DFT results

According to r2SCAN meta-GGA, interstitial H at the (011) twin boundary in monoclinic HfO2 (in charge state -1, with 1.13 nm² of boundary area per solute atom) (remark: not checked against measurements; no finite-size charge correction; the two grains differ in potential) has a segregation energy from an interstitial site in bulk HfO2 (negative if bound) (most stable site) of -0.80 eV.